the reaction Rh(MeCp)(chd)* + O* → Rh(chd)* + cyclo[C(CH3)(O)CHCHCHCH]* on Rh(100) (chd: 1,3-cyclohexadiene) was studied in RPBE//rev-vdW-DF2 (remark: an adsorbed state has a lower form, perhaps behind a barrier; the path may rise further; only an estimate, as no saddle converged), where its activation energy relative to the separately adsorbed reactants equals 0.48 eV.

the surface reaction Ta(CH3O)(NH2)(ads) + H(ads) → Ta(NH2)(ads) + CH3OH(ads) on N-terminated ε-TaN(10-11) was studied in RPBE//rev-vdW-DF2 (remark: the saddle is only one stage's, and another may be higher; DFT didn't follow the whole path), where its activation energy relative to the separately adsorbed reactants equals 3.04 eV.

the reaction MoCp2Cl2* + Zn* → MoCp2Cl* + ZnCl* on Mo(110) was studied in rev-vdW-DF2 (remark: this method missed its lab check; the barrier may be far too high, as the path may not begin at the reactant's lowest pose; DFT didn't follow the whole path), where its activation energy relative to the separately adsorbed reactants equals 1.68 eV.

the reaction H2O* + O* → 2 OH* on Al/Cu-terminated η2-CuAl(001) (axes b < c < a) was studied in rev-vdW-DF2 (remark: this method missed its lab check), where its activation energy relative to the separately adsorbed reactants equals 0.19 eV.

Within rev-vdW-DF2, the reaction Zr(CH3)* + H* → Zr* + CH4* on Al-terminated D023-ZrAl3(110) (remark: this method missed its lab check; the saddle is only one stage's, and another may be higher; a lower minimum lies just before the saddle; DFT didn't follow the whole path) is found to have an activation energy relative to the separately adsorbed reactants of 0.48 eV.

the reaction Ru(C2H5)Cp(CO)2* + O* → Ru(cyclo[CCHCHCHCH])(C2H5)(CO)2* + OH* on Ru(10-11) was studied in optB88-vdW//rev-vdW-DF2 (remark: the same calculation in rev-vdW-DF2 missed its lab check), where its activation energy relative to the separately adsorbed reactants equals 0.95 eV.

Within rev-vdW-DF2, the Ir(acac)2* + O* → Ir(acac)* + CH3C(O)2CHC(CH3)O* step on iridium (100) (acac: acetylacetonate) (remark: this method missed its lab check; the saddle is only one stage's, and another may be higher; the barrier may be too low, as DFT didn't follow the whole path; the barrier may be far too high, as the path may not begin at the reactant's lowest pose; DFT didn't follow the whole path; the saddle is mainly another motion than the bond's breaking) is found to have an activation energy relative to the separately adsorbed reactants of 1.28 eV.

the reaction NH3* + I* → NH2* + HI* on W(110) was studied in optB88-vdW//rev-vdW-DF2 (remark: the same calculation in rev-vdW-DF2 missed its lab check; a lower path, on which other bonds change too, may exist), where its activation energy relative to the separately adsorbed reactants equals 2.10 eV.

the reaction Hf(NH2)Cp2Cl* + H* → Hf(NH2)Cp2* + HCl* on Hf/N-terminated HfN(100) was studied in rev-vdW-DF2 (remark: this method missed its lab check; the path may rise further; the barrier may be far too high, as the path may not begin at the reactant's lowest pose; only an estimate, as no saddle converged; a reactant or product has no intact minimum), where its activation energy relative to the separately adsorbed reactants equals 3.93 eV.

Within optB88-vdW//rev-vdW-DF2, the reaction Ti(CH3)Cl3* + Si* → Ti(CH3)Cl2* + SiCl* on Si-terminated C54-TiSi2(111) precovered with 8.8 Si per nm² (surface cell area 1.36 nm²) (remark: the same calculation in rev-vdW-DF2 missed its lab check on clean surfaces' barriers; the barrier may be too low, as DFT didn't follow the whole path; DFT didn't follow the whole path) is found to have an activation energy relative to the separately adsorbed reactants of 0.37 eV.

the reaction TiCl4* + Si* → TiCl3* + SiCl* on Si/Ti-terminated Ti5Si3(0001) was studied in r²SCAN+rVV10//rev-vdW-DF2 (remark: the same calculation in rev-vdW-DF2 missed its lab check; run without spin, with rev-vdW-DF2's change with spin added; the program warned about an electronic state; only an estimate, as no saddle converged), where its activation energy relative to the separately adsorbed reactants equals 0.75 eV.

Within optB88-vdW//rev-vdW-DF2, the reaction HfCp2Cl2* + H* → HfCpCl2* + CpH* on Si-terminated HfSi(210) (axes b < c < a) (remark: the same calculation in rev-vdW-DF2 missed its lab check; the path may rise further; a lower path, on which other bonds change too, may exist; only an estimate, as no saddle converged) is found to have an activation energy relative to the separately adsorbed reactants of 1.37 eV.

Co(TMEDA)Cl2* + B* → Co(TMEDA)Cl* + BCl* on Co(0001) (tmeda: tetramethylethylenediamine) was studied in rev-vdW-DF2 (remark: this method missed its lab check; a bond is so stretched that an adsorbate may be little more than its pieces; the path may not begin at the reactant's pose; only an estimate, as no saddle converged; further bonds break past the saddle), where its activation energy relative to the separately adsorbed reactants equals 0.98 eV.

Within r²SCAN+rVV10//rev-vdW-DF2, the surface step Al(CH3)2Cl* + Ti(CH3)Cl3* → Al(CH3)2Cl2* + Ti(CH3)Cl2* on the aluminum-terminated (110) face of Al3Ti (remark: the same calculation in rev-vdW-DF2 missed its lab check; an adsorbate has partly split; may include the slab's own magnetism; further bonds break past the saddle) is found to have an activation energy relative to the separately adsorbed reactants of 0.68 eV.

Within optB88-vdW//rev-vdW-DF2, the elementary step H2(ads) + Br(ads) → HBr(ads) + H(ads) on Mo/Si-terminated tetragonal MoSi2(110) (remark: the same calculation in rev-vdW-DF2 missed its lab check; the top lies below the separated reactants or products) is found to have an activation energy relative to the separately adsorbed reactants of 1.39 eV.

the reaction H2* + I* → HI* + H* on Al-terminated θ-CuAl2(001) precovered with 6.8 I per nm² (1.46 nm² cell) was studied in optB88-vdW//rev-vdW-DF2 (remark: the same calculation in rev-vdW-DF2 missed its lab check on clean surfaces' barriers; the surface itself rearranges; the path may rise further; only an estimate, as no saddle converged), where its activation energy relative to the separately adsorbed reactants equals 0.73 eV and its reverse activation barrier from the separately adsorbed products equals 0.57 eV.

H2(ads) + Cl(ads) → HCl(ads) + H(ads) on Si-terminated Mo5Si3(110) was studied in rev-vdW-DF2 (remark: this method missed its lab check), where its activation energy relative to the separately adsorbed reactants equals 1.37 eV.

Within optB88-vdW//rev-vdW-DF2, the reaction Rh(CH2CHCH2)(CO)2* + H* → Rh(CO)2* + CH3CHCH2* on Si-terminated MnP-type RhSi(011) (axes b < a < c) precovered with 12.6 H per nm² (1.58 nm² cell) (remark: the same calculation in rev-vdW-DF2 missed its lab check on clean surfaces' barriers; the layer rearranges into a higher form than its reference, and a lower one may exist; the barrier may be too low, as DFT didn't follow the whole path; DFT didn't follow the whole path) is found to have an activation energy relative to the separately adsorbed reactants of 1.06 eV.

the elementary step CH2CHCH2* + O* → CH2CCH2* + OH* on Pt(111) was studied in rev-vdW-DF2 (remark: this method missed its lab check), where its activation energy relative to the separately adsorbed reactants equals 1.59 eV.

Within rev-vdW-DF2, the reaction TaI5* + Si* -> TaI4* + SiI* on silicon-terminated TaSi2(10-12) precovered with 11.8 Si/nm² (surface cell area 1.53 nm²) (remark: this method missed its lab check on clean surfaces' barriers; an adsorbed state may be short-lived; the surface itself rearranges; the barrier may be too high, as the path starts above the reactants' lowest state) is found to have an activation energy relative to the separately adsorbed reactants of 0.87 eV.

Within optB88-vdW//rev-vdW-DF2, the surface step WOCl4* + H* → WOCl3* + HCl* on the Si-terminated (112) surface of tetragonal WSi2 with 7.2 pre-adsorbed H per nm² (surface cell area 1.24 nm²) (remark: the same calculation in rev-vdW-DF2 missed its lab check on clean surfaces' barriers; the layer rearranges into a higher form than its reference, and a lower one may exist; the barrier may be too high, as the path starts above the reactants' lowest state; the barrier may be too low, as DFT didn't follow the whole path; DFT didn't follow the whole path; further bonds break past the saddle) is found to have an activation energy relative to the separately adsorbed reactants of 2.14 eV.